Calculations on the (103) surface of tetragonal ZrAl3 in I4/mmm, tetragonal (outer planes as cut: Al/Al/Zr/Al at depths of 0.0/0.4/0.8/1.2 Å, axes: 4.0 × 4.0 × 17.3 Å) with rev-vdW-DF2 (remark: not checked against measurements) yield a surface energy σ (at mid-range chemical potentials) of 2.17 J/m2, a surface energy σ (Al-poor limit) of 2.14 J/m2 and a surface energy σ (Al-rich limit) of 2.21 J/m2.